{"compound": "Pm-3n Nb3Te(110) on Ia-3 Dy2O3(110)", "method": "r2SCAN+rVV10", "shortest interatomic distance across the interface [Å]": 1.97, "interfacial dipole energy [eV]": 1.81}
{"compound": "BaSn0.75Ge0.25O3/SrZrO3 on SrZrO3(001)", "method": "a dielectric-dependent hybrid + spin-orbit coupling", "valence band offset Ev(first layer) − Ev(second layer) [eV]": 0.225, "theoretical energy gap of the first layer [eV]": 2.372, "theoretical energy gap of the second layer [eV]": 5.925}
{"compound": "GaAs(110) on CuGaSe₂(110)", "method": "r2SCAN+rVV10 with HSE06 band edges", "remark": "this method missed its lab check", "conduction band offset Ec(film) − Ec(substrate) [eV]": 0.29}
{"compound": "β-(Al₀.₁₂₅Ga₀.₈₇₅)₂O₃/β-Al₁.₂₅In₀.₂₅Ga₀.₅O₃ heterojunction, (010) orientation, at the in-plane lattice constant of β-Al₁.₂₅In₀.₂₅Ga₀.₅O₃", "method": "a dielectric-dependent hybrid + spin-orbit coupling", "conduction band offset Ec(second layer) − Ec(first layer) [eV]": 0.486, "theoretical energy gap of the first layer [eV]": 5.378, "theoretical energy gap of the second layer [eV]": 6.031}
{"compound": "NiSi₀.₅Ge₀.₅(101̄)/Si₀.₅Ge₀.₅(111), Cl interstitial at the interface", "system": "sheet concentration of 1.88×10¹⁴ atoms/cm²", "method": "DFT-r2SCAN", "remark": "the Fermi level reaches a band edge; an idealized interface; this method failed its lab check", "Schottky barrier height for electrons [eV]": 0.59, "Schottky barrier height for holes [eV]": 0.01}
{"compound": "GaSb(111)A deposited on Sb₂Te₃(0001)", "method": "r2SCAN+rVV10", "ideal work of separation [J m-2]": 0.45, "shortest interatomic distance across the interface [Å]": 2.89, "interfacial dipole energy [eV]": -0.05}
{"compound": "crystalline W3ZrN4 on amorphous HfO2 with 7 O/nm² between them", "method": "DFT-r2SCAN", "remark": "a learned potential made the glass", "metal work function after separation from the dielectric [eV]": 5.495}
{"compound": "a-AlSmO₃/InGaAs₂", "method": "r2SCAN with hybrid band edges", "remark": "a learned potential made the glass; this method failed its lab check; 4f levels left out", "conduction band offset (CBO, the insulator relative to the semiconductor) [eV]": 2.776, "valence band offset (VBO, barrier for holes) [eV]": 2.931}
{"compound": "amorphous Zr0.9Ta0.1O2.05 on 4H-SiC", "method": "DFT-r2SCAN", "remark": "a learned potential made the glass", "mass density of the insulator [g/cc]": 5.495, "ε_inf (insulator)": 4.392}
{"compound": "Rh(001) on O-ended PtCoO2(0001) (delafossite structure)", "method": "r2SCAN+rVV10", "ideal work of separation [J m-2]": 3.11, "work of adhesion Wad (at most 2γ_metal) [J m-2]": 3.11, "wetting angle θ [degrees]": 89, "interface distance d_int [Å]": 1.93}
{"compound": "I4/mmm WSi2(101) on R-3m B6O(10-11)", "method": "r2SCAN+rVV10", "shortest interatomic distance across the interface [Å]": 2.06, "interfacial dipole energy [eV]": -0.28}
{"compound": "amorphous Zr1O1.71N0.19 on monolayer WSe2", "method": "r2SCAN with hybrid band edges", "remark": "a learned potential made the glass; this method failed its lab check", "conduction band offset (CBO, the insulator relative to the semiconductor) [eV]": 0.784, "valence band offset (VBO, barrier for holes) [eV]": 2.19}
{"compound": "Cu2Sb on SiGe(110)", "method": "DFT-r2SCAN", "specific interface energy γi [J m-2]": 0.72}
{"compound": "β-W(100) deposited on NdB₃O₆(101̄)", "method": "r2SCAN+rVV10", "remark": "this method failed a lab check: work of separation", "ideal work of separation [J m-2]": 1.35}
{"compound": "β-Ga₂O₃(100) with a Ni₂In overlayer", "method": "r2SCAN with HSE06 band edges", "remark": "this method failed its lab check", "Schottky barrier height for electrons [eV]": -0.08, "Schottky barrier height for holes [eV]": 4.26}
{"compound": "ZrOs on β-Ga2O3(001)", "method": "r2SCAN with HSE06 band edges", "remark": "this method failed its lab check", "Schottky barrier height for electrons [eV]": -0.16, "Schottky barrier height for holes [eV]": 4.35}
{"compound": "Sn(100)/4H-structured SiC(112̄0)", "method": "r2SCAN+rVV10", "remark": "this method failed its lab check", "ideal work of separation [J m-2]": 1.60, "work of adhesion Wad (at most 2γ_metal) [J m-2]": 1.19, "wetting angle θ [degrees]": 0, "lab value": "Sn on SiC: work of adhesion 0.145 J/m² (1323 K, liquid metal, nonreactive, contact angle)"}
{"compound": "antimonene monolayer/Td-WTe₂", "method": "r2SCAN+rVV10 with HSE06 band edges", "remark": "this method failed a lab check: a barrier's change between two contacts, against spectra", "Schottky barrier height for electrons [eV]": 1.317, "Schottky barrier height for holes [eV]": 0.152}
{"compound": "LiC(101) with a Fe₃Al(110) overlayer", "method": "r2SCAN+rVV10 with HSE06 band edges", "remark": "this method failed a lab check: a barrier's change between two metals on one substrate", "Schottky barrier height for electrons [eV]": 0.28, "Schottky barrier height for holes [eV]": 4.36}
{"compound": "a-HfO₂/crystalline Rh₃Hf interface, with 7 O/nm² at the interface", "method": "DFT-r2SCAN", "remark": "a learned potential made the glass", "metal work function after separation from the dielectric [eV]": 4.900, "unrelaxed Wad [J m-2]": 3.263}
{"compound": "BaTiO₃/PbSn₀.₂₅Ti₀.₇₅O₃ heterojunction, (001) orientation, at the in-plane lattice constant of PbSn₀.₂₅Ti₀.₇₅O₃", "method": "a dielectric-dependent hybrid + spin-orbit coupling", "remark": "this method failed a lab check: barrier for electrons", "conduction band offset Ec(second layer) − Ec(first layer) [eV]": 0.017}
{"compound": "P63/mmc Ti2GaC(0001) on Cmc21 MoP2(010)", "method": "r2SCAN+rVV10", "ideal work of separation [J m-2]": 3.58, "shortest interatomic distance across the interface [Å]": 2.30, "contact potential difference Φ(film) − Φ(substrate) [eV]": -0.11}
{"compound": "AlAsP (P content 56.25%)/AlAs heterojunction, (110) orientation, at the in-plane lattice constant of GaAs", "method": "HSE06 + spin-orbit coupling", "conduction band offset Ec(second layer) − Ec(first layer) [eV]": 0.175, "valence band offset Ev(first layer) − Ev(second layer) [eV]": -0.195, "theoretical energy gap of the first layer [eV]": 1.989, "theoretical energy gap of the second layer [eV]": 1.969}
{"compound": "CdTe(001) with a TiAl₂ overlayer", "method": "DFT-r2SCAN", "specific interface energy γi [J m-2]": 0.88}